Computed values

At the DFT (PBEsol) level, S on the N site (site 6 of 6) in InGa$_2$Al$_3$N$_6$ (space group #156) (1 in 18) (remark: doubtful) shows a total spin magnetic moment of the cell of 0.124 Bohr magnetons and a largest local magnetic moment (spin contribution) of 0.011 Bohr magnetons.
According to DFT (PBE), N on the O site (3-fold site) in SrAg$_4$PbO$_4$ (space group #5) (1 in 12) has a total spin magnetic moment of the cell of 1 Bohr magnetons and a largest local magnetic moment (spin contribution) of 0.439 Bohr magnetons.
At the DFT (PBE) level, a neutral P vacancy (site 3 of 5) in InGa4P5 (space group Cm) (30-atom cell) (remark: doubtful) shows a total spin magnetic moment of the cell of 0.103 Bohr magnetons and a largest local magnetic moment (spin contribution) of 0.012 Bohr magnetons.
At the DFT-LDA level, Ag on the Cd site in CdGa$_2$GeN$_4$ (space group #82) (under +1.5% of biaxial strain in the (001) plane, 1 in 4) (remark: doubtful) shows a total spin magnetic moment of the cell of 0.331 Bohr magnetons and a largest local magnetic moment (spin contribution) of 0.077 Bohr magnetons.
At the r2SCAN meta-GGA level, Ta on the Zr site in CdZrCSe (space group #156) (1 in 9) shows a total spin magnetic moment of the cell of 1 Bohr magnetons and a largest local magnetic moment (spin contribution) of 0.134 Bohr magnetons.
At the DFT-LDA level, a neutral Te-on-Sb antisite defect in ScGe$_2$SbTe$_5$ (space group #156) (36-atom cell) (remark: doubtful) shows a total spin magnetic moment of the cell of 0.000 Bohr magnetons and a largest local magnetic moment (spin contribution) of 0.000 Bohr magnetons.
At the DFT (PBEsol) level, a neutral vacancy on the La sublattice in rhombohedral perovskite lanthanum gallate (30-atom cell) shows a total spin magnetic moment of the cell of 3 Bohr magnetons and a largest local magnetic moment (spin contribution) of 0.380 Bohr magnetons.
At the DFT (PBEsol) level, a neutral vacancy on the Ti sublattice in n = 2 Ruddlesden–Popper Sr$_3$Ti$_2$O$_7$ (24-atom cell) shows a total spin magnetic moment of the cell of 4 Bohr magnetons and a largest local magnetic moment (spin contribution) of 0.634 Bohr magnetons.
At the DFT (PBEsol) level, Si on the As site (site 2 of 2) in CrAsBr (space group #160) (6.25% Si) shows a total spin magnetic moment of the cell of 33 Bohr magnetons and a largest local magnetic moment (spin contribution) of 2.340 Bohr magnetons.
According to DFT (PBE), a neutral vacancy on the Si sublattice (site 1 of 2) in Ge$_3$Si$_3$N$_8$ (space group #5) (28-atom cell) has a total spin magnetic moment of the cell of 4.001 Bohr magnetons and a largest local magnetic moment (spin contribution) of 0.495 Bohr magnetons.
According to DFT (PBE), Bi on the Sn site in Mg$_2$SnSiN$_4$ (space group #5) (1 in 4) has a total spin magnetic moment of the cell of 0.943 Bohr magnetons and a largest local magnetic moment (spin contribution) of 0.188 Bohr magnetons.
According to DFT-LDA, a neutral vacancy on the Cl sublattice in Ca$_3$AsCl$_3$ (space group #221) (28-atom cell) (remark: doubtful: the run may have ended in a false, metastable or unconverged electronic or spin state) has a total spin magnetic moment of the cell of 0.000 Bohr magnetons and a largest local magnetic moment (spin contribution) of 0.000 Bohr magnetons.
At the DFT (PBEsol) level, neutral interstitial H in vacancy-ordered double perovskite cesium tin(IV) chloride (space group #225) (36-atom cell) (remark: doubtful: the moment doesn't fit the electron count, so bands are partly filled on this k-mesh) shows a total spin magnetic moment of the cell of 0.750 Bohr magnetons and a largest local magnetic moment (spin contribution) of 0.232 Bohr magnetons.
At the DFT (PBE) level, a neutral In vacancy in Sc3InN4 (space group Cmmm) (32-atom cell) (remark: doubtful) shows a total spin magnetic moment of the cell of 0.003 Bohr magnetons and a largest local magnetic moment (spin contribution) of 0.000 Bohr magnetons.
At the r2SCAN meta-GGA level, S on the Br site in rock-salt rubidium bromide (space group #225) (25% S) shows a total spin magnetic moment of the cell of 1 Bohr magnetons and a largest local magnetic moment (spin contribution) of 0.545 Bohr magnetons.
According to r2SCAN meta-GGA, a neutral vacancy on the As sublattice in CaAuAs (space group #194) (24-atom cell) (remark: doubtful: the moment doesn't fit the electron count, so bands are partly filled on this k-mesh) has a total spin magnetic moment of the cell of 0.567 Bohr magnetons and a largest local magnetic moment (spin contribution) of 0.035 Bohr magnetons.
According to DFT (PBE), a neutral W-on-Se antisite defect (next to 1 Mo and 2 W) in a sheet of WMo$_2$S$_2$Se$_4$ (27-atom cell) has a total spin magnetic moment of the cell of 2 Bohr magnetons and a largest local magnetic moment (spin contribution) of 1.124 Bohr magnetons.
According to r2SCAN meta-GGA, a neutral vacancy on the In sublattice (site 5 of 6) in In$_3$As$_2$Sb (space group #1) (24-atom cell) (remark: doubtful) has a total spin magnetic moment of the cell of 0.330 Bohr magnetons and a largest local magnetic moment (spin contribution) of 0.077 Bohr magnetons.
At the DFT (PBEsol) level, a neutral vacancy on the C sublattice (site 4 of 6) in SnSiC$_2$ (space group #156) (36-atom cell) (remark: doubtful) shows a total spin magnetic moment of the cell of 0.110 Bohr magnetons and a largest local magnetic moment (spin contribution) of 0.007 Bohr magnetons.
At the MS2 level, Al on the Ge site in a sheet of germanium selenide (GeSe) (25% Al) (remark: doubtful) shows a total spin magnetic moment of the cell of 0.248 Bohr magnetons and a largest local magnetic moment (spin contribution) of 0.061 Bohr magnetons.
According to PBE+D3(BJ), Hg substituting for Ga (site 2 of 4) in Ga4TeSe3 (space group P3m1) (1 in 16) (remark: doubtful: the moment doesn't fit the electron count, so bands are partly filled on this k-mesh) has a total spin magnetic moment of the cell of 0.551 Bohr magnetons and a largest local magnetic moment (spin contribution) of 0.081 Bohr magnetons.
At the PBEsol+D3(BJ) level, Cu on the Be site in β-quartz beryllium fluoride (1 in 9) shows a total spin magnetic moment of the cell of 1 Bohr magnetons and a largest local magnetic moment (spin contribution) of 0.700 Bohr magnetons.
According to DFT (PBEsol), a neutral vacancy on the Ga sublattice (4-fold site) in inverse spinel magnesium gallate (space group #74) (28-atom cell) has a total spin magnetic moment of the cell of 3 Bohr magnetons and a largest local magnetic moment (spin contribution) of 0.567 Bohr magnetons.
At the DFT (PBEsol) level, a neutral Ta vacancy (next to 12 Co, 3 Nb and 1 Ti) in TiTa2NbCo8 (space group P3m1) (36-atom cell) (remark: doubtful) shows a total spin magnetic moment of the cell of 9.857 Bohr magnetons.
According to WC, a neutral native Ga interstitial in GaAl$_3$O$_6$ (space group #6) (30-atom cell) (remark: doubtful: the moment doesn't fit the electron count, so bands are partly filled on this k-mesh) has a total spin magnetic moment of the cell of 0.851 Bohr magnetons and a largest local magnetic moment (spin contribution) of 0.225 Bohr magnetons.
According to PBE+D3(BJ), Sb on the Sn site in 2H-tin disulfide (1 in 9) (remark: doubtful) has a total spin magnetic moment of the cell of 0.479 Bohr magnetons and a largest local magnetic moment (spin contribution) of 0.072 Bohr magnetons.
According to DFT (PBE), a N substitutional in a sheet of carbon (C) (under +1.5% of biaxial strain in its plane, 12.5% N) (remark: doubtful) has a total spin magnetic moment of the cell of 0.167 Bohr magnetons and a largest local magnetic moment (spin contribution) of 0.015 Bohr magnetons.
At the PBEsol+U level, Sr on the K site in cubic perovskite potassium manganese fluoride (1 in 8) (remark: doubtful) shows a total spin magnetic moment of the cell of 0.317 Bohr magnetons and a largest local magnetic moment (spin contribution) of 4.673 Bohr magnetons.
At the revTPSS level, Bi substituting for Sn in SnGeO4 (space group I-4m2) (1 in 5) (remark: doubtful: the moment doesn't fit the electron count, so bands are partly filled on this k-mesh) shows a total spin magnetic moment of the cell of 0.594 Bohr magnetons and a largest local magnetic moment (spin contribution) of 0.101 Bohr magnetons.
At the DFT (PBEsol) level, N on the O site (next to 2 Si) in TiSi$_2$O$_6$ (space group #21) (4.17% N) shows a total spin magnetic moment of the cell of 1 Bohr magnetons and a largest local magnetic moment (spin contribution) of 0.487 Bohr magnetons.
According to DFT (PBEsol), a neutral Ta-on-In antisite defect in wolframite indium tantalate (space group #13) (24-atom cell) (remark: doubtful) has a total spin magnetic moment of the cell of 0.405 Bohr magnetons and a largest local magnetic moment (spin contribution) of 0.173 Bohr magnetons.
At the LDA (VWN) level, F substituting for O (next to 1 Sc and 2 Ta) in ScTaO4 (space group I-4m2) (25% F) (remark: doubtful) shows a total spin magnetic moment of the cell of 0.092 Bohr magnetons and a largest local magnetic moment (spin contribution) of 0.044 Bohr magnetons.